DFT results

r2SCAN+rVV10 run on BaFeTeO6 (space group P312) (remark: doubtful: it includes the strain energy of another functional's geometry) finished: formation energy = -1.83 eV/atom
PET-MAD-S 1.6 (machine-learned potential) run on Hg5S2Se2Te (space group I-4m2) (remark: without LO-TO splitting) finished: highest zone-center phonon frequency = 236 cm-1
DFT-PBEsol run on In3P2As(10-10) slab (space group P6_3mc), 3.6 Å film finished: ionization energy = 5.15 eV
DFT-PBEsol run on Cu2ZnGeS2Te2 (space group Fmm2), neutral Ge vacancy (V_Ge), 32-atom cell finished: density of states within about 0.4 eV of the Fermi level = 0.360 states/eV per atom
DFT (r2SCAN) run on CaZnIn4, film with its surfaces parallel to the (110) planes, about 13 Å thick (on the ordered crystal's own axes), with Sr for the outermost Ca finished: work function = 3.36 eV
r2SCAN+D3(BJ) run on alpha-cristobalite BeF2 (space group P41212), neutral F interstitial, 48-atom cell, Be-rich (remark: doubtful: it includes the strain energy of another functional's geometry) finished: formation energy = 6.70 eV
hybrid DFT (HSE06) run on La3Rh9P2 (space group P-3m1) finished: density of states within about 0.4 eV of the Fermi level = 0.504 states/eV per atom
DFT-PBEsol run on Na2CaP2O7 (space group P-1), neutral Na vacancy (V_Na) (4-fold site), 48-atom cell finished: mean outward shift of the defect site's first shell of neighbours = 0.153 Å, largest shift of a host atom = 0.201 Å
GFN1-xTB (tight binding) run on Pt4S2Se5Te (space group P3m1), neutral Pt vacancy (V_Pt) (site 3 of 4), 36-atom cell finished: density of states within about 0.4 eV of the Fermi level = 0.423 states/eV per atom
DFT-PBEsol run on Zr6PdTe2 (space group P-62m) finished: elastic constant C33 = 179.6 GPa, elastic constant C44 = 64.59 GPa, Poisson's ratio (Hill average) = 0.299, longitudinal speed of sound in a polycrystal = 5.077 km/s, transverse speed of sound in a polycrystal = 2.717 km/s, elastic Debye temperature = 326.5 K
DFT-PBEsol run on Mg2Cd5STe6 (space group Cm) finished: lattice constant a = 32.26 Å, lattice constant b = 4.513 Å, lattice constant c = 6.338 Å
hybrid DFT (HSE06) run on CdZn4Te5(100) slab (space group I-4), 14.6 Å film finished: electron affinity = 3.78 eV